Calculated properties

DFT-r2SCAN predicts that Sc4CSeS2 (I4/mmm, No. 139) (remark: doubtful: the cell and its end members may not have kept one structure) has an energy of mixing from Sc4CS3 and Sc4CSe3 in the I4/mmm structure of 3.471 meV/atom.